When a neutral He interstitial in Mg14InBi in P-6m2 (48-atom cell, from the pure elements) is calculated with r²SCAN, the energy of formation is 1.81 eV.